crystal & case & method & remark & Marcus capture barrier (hole capture at charge 0) [eV] \\
\hline
bromellite (beryllia) & H in an interstitial position, spin state with total moment 0 μB for defect charge +1 and 1 μB for defect charge 0, metastable form of the defect at charge +1 & HSE06 & one charge is never the lowest (negative U); other motions may carry the capture; one vibration describes it poorly; from an extrapolated curve; such barriers missed their lab check, and real ones can be far lower & 0.19 \\